Simulation summary

kyanite (Al₂SiO₅) in P1̄ | RPBE | theoretical band gap E_g: 5.79 eV [lab value: band gap = 9.4 eV (kyanite, 300 K, normal-incidence specular reflectance)]
Al₂RhLi in Fm3̄m, -1% biaxial strain in the (001) plane | PET-OMat-S (machine-learned potential) | minimum optical phonon frequency ω_min at the Γ point (imaginary modes negative): 197.5 1/cm
Pb₂SeTe in P4/mmm, at 1.5 GPa | LDA | elastic stiffness coefficient c44: 17.41 GPa | Poisson's ratio from the Hill-averaged bulk and shear moduli: 0.263 | longitudinal wave velocity of the polycrystalline aggregate: 3.415 km/s | transverse acoustic velocity v_T in polycrystalline form: 1.937 km/s | θ_D^el: 208.9 K
stage-1 rubidium graphite | r²SCAN | cell volume per atom: 13.3 Å³ per atom
Zn₄CdS₄Se in R3m | Stillinger-Weber (force field) | cell volume per atom: 21.2 Å³ per atom
Ge₂BiSbTe₅ in R3m | LDA | cell volume per atom: 29.4 Å³ per atom
ScGe2InTe5 in P3m1 | GGA-PBE (remark: doubtful) | electronic DOS in a window of about ±0.2 eV centered on the Fermi energy: 0.125 states/eV per atom
Cu₄Nb₂TiTa in P4mm, at 8 GPa | GGA-PBEsol | electronic DOS in a window of about ±0.2 eV centered on the Fermi energy: 0.757 states/eV per atom
K₂HfCl₆ (potassium hexachlorohafnate) in Fm3̄m | PET-OMat-S+D3(BJ) (machine-learned potential) | VRH shear modulus G: 7.61 GPa | Hill-averaged Young's modulus: 19.67 GPa | elastic stiffness coefficient c11: 22.76 GPa | elastic stiffness coefficient c12: 12.27 GPa | elastic stiffness coefficient c44: 9.77 GPa | Poisson's ratio from the Hill-averaged bulk and shear moduli: 0.292
AlBN2 in R3m, -1% biaxial strain in the (0001) plane | GW (G0W0 from PBE) | theoretical smallest direct gap: 5.474 eV
FePt2NiSi2 in R-3m | LDA | density ρ: 11.00 g/cm^3 | nearest-neighbor distance averaged over all atoms: 2.402 angstrom | cell parameter a: 3.547 angstrom | c-axis length: 23.31 angstrom | average Fe-site bond length (6 nearest neighbors): 2.485 angstrom
FeVBr₆, two-dimensional (2D) nanosheet | GGA-PBEsol | cell parameter a: 6.342 angstrom | nearest-neighbor distance averaged over all atoms: 2.487 angstrom | thickness between the outermost atoms: 2.885 angstrom
Ir3NiSi4 in R3 | PET-OMat-S (machine-learned potential) (remark: without LO-TO splitting) | maximum zone-center phonon frequency (no LO-TO splitting): 366 1/cm
PbSbAsO6 in P312 | GGA-PBEsol | cell volume per atom: 13.8 Å³ per atom
SnW₃SSe₇ in P3m1 | PBE+D3(BJ) | cell parameter a: 3.302 angstrom | c-axis length: 26.14 angstrom | density ρ: 8.441 g/cm^3 | nearest-neighbor distance averaged over all atoms: 2.586 angstrom | minimum distance from Sn to its nearest neighbors: 2.795 angstrom | first-shell Sn bond distance (max.): 2.800 angstrom
ZrWO4 in P2/c | CHGNet 0.3.0 (machine-learned potential) (remark: without LO-TO splitting) | maximum zone-center phonon frequency (no LO-TO splitting): 747 1/cm
Ge2N2O in Cmc21, -2.4% biaxial strain in the (100) plane | GGA-PBE | elastic strain energy: 9.923 meV per atom | average in-plane normal stress (+ tensile, − compressive): -4.240 GPa
NbTaK₂O₆ in P4mm, +1.5% uniaxial strain along [100] | optB88-vdW (remark: doubtful) | m_e*: 0.41 mₑ
GaSe (gallium selenide), two-dimensional (2D) nanosheet, +1% biaxial strain in its plane | revPBE | theoretical band gap E_g: 2.01 eV
RuBiO₃ in R3c | CHGNet 0.3.0 (machine-learned potential) (remark: doubtful: it relaxed to a cell whose proportions differ from the given one's by over 8%) | cell volume per atom: 12.8 Å³ per atom
CdZnSSe in Pmm2, +1.6% uniaxial strain along [001], other dimensions held | GGA-PBE (remark: without LO-TO splitting) | maximum zone-center phonon frequency (no LO-TO splitting): 250 1/cm
AlNaCs₂Cl₆ in Fm3̄m, -3% biaxial strain in the (001) plane | GGA-PBEsol | cell volume per atom: 25.5 Å³ per atom
AgCa₂Ge in P4/mmm | WC | theoretical band gap E_g: 0.00 eV
Al2PAs in R3m | PET-OMat-S+D3(BJ) (machine-learned potential) | cell volume per atom: 21.5 Å³ per atom